When Bi₈O₄₂Ru₆Sr₇ (space group P3, No. 143) is calculated with HSE06, the calculated band gap is 2.26 eV.
When WN2 (space group P-6m2) (no spin) is calculated with r2SCAN, the calculated band gap is 1.25 eV.